{"formula": "H_i in the interfacial region of Si3N4 on Si(111)", "case": "4.1 Å on the Si side of interface 2, coordinated by 2 Si at charge +1 and by 1 Si at charge -1", "xc": "TASK", "remark": "one site in one model; shallow levels aren't counted; its depth differs with its charge", "equilibrium trap charge state with E_F at E_v of Si [e]": 1, "thermodynamically stable charge state for E_F at the Si CBM [e]": -1}
{"formula": "interstitial fluorine near the Si(001)/SiO2 interface (model 2)", "case": "1.3 Å on the Si side of interface 1, coordinated by 2 Si at charge +1 and by 1 Si at charge -1", "xc": "TASK", "remark": "one site in one model; shallow levels aren't counted; includes a wider rearrangement of the stack; its rebonding leaves an atom further out short of a bond; the defect moves or rebonds away from this site; its depth differs with its charge", "equilibrium trap charge state with E_F at E_v of Si [e]": 1, "thermodynamically stable charge state for E_F at the Si CBM [e]": -1}
{"formula": "H_i in the interfacial region of HfSiO4 on Si(001)", "case": "depth 3.7 Å in Si at interface 1 (top (001) Si face against HfSiO4), bonded to 2 Si in charge state +1 and to 1 Si in charge state -1", "xc": "HISS", "remark": "one site in one model; shallow levels aren't counted; its depth differs with its charge", "equilibrium trap charge state with E_F at E_v of Si [e]": 1, "thermodynamically stable charge state for E_F at the Si CBM [e]": -1}